DFT results

potassium aluminum selenide KAlSe2 (space group C2) by HSE06+BSE -> refractive index at 589 nm including excitonic effects 2.159
NbCuAl intermetallic (space group P4/nmm) by PBEsol -> N(E) within ~0.2 eV of EF 0.555 states/eV per atom, modulus of rigidity (Hill average) 49.20 GPa, modulus of elasticity (Hill average) 132.0 GPa, C11 174.1 GPa, C12 123.9 GPa, C13 104.8 GPa
TiSeTe (space group P-3m1) by rVV10 (remark: without LO-TO splitting) -> maximum zone-center phonon frequency (no LO-TO splitting) 277 cm⁻¹
Ta4Mo3 intermetallic (space group P6/mmm) by PBEsol -> N(E) within ~0.4 eV of EF 0.819 states/eV per atom, modulus of rigidity (Hill average) 62.26 GPa, modulus of elasticity (Hill average) 171.4 GPa, C11 345.1 GPa, C12 215.8 GPa, C13 147.5 GPa
Nb7Au intermetallic (space group P4/mmm) by HSE06 -> compression modulus 190 GPa
AuRb2Cs2IBr2 (space group Cmmm) by WC (remark: doubtful) -> harmonic average of the effective mass of holes over crystal directions 1.068 m_0
monoclinic Ga2S3, +2.4% biaxial strain in the (001) plane, other dimensions held by PBEsol -> computed minimum direct band gap 1.729 eV [experiment: unstrained Ga2S3 (Cc): band gap = 3.2 eV]
Cd4Zn2SeTe5 (space group P3m1), +3% biaxial strain in the (0001) plane by CHGNet 0.3.0 (machine-learned potential) -> cell volume per atom 33.3 Å^3/atom